Computed values

Q: What does ωB97X-D3(BJ) give for gaseous Ru(allyl)Br(CO)2 (name: (allyl)bromodicarbonylruthenium)?
A: The angle subtended at Ru by two C atoms is 89 deg, the smallest C-Ru-allyl angle is 99 degrees and the largest C-Ru-allyl angle is 136 degrees.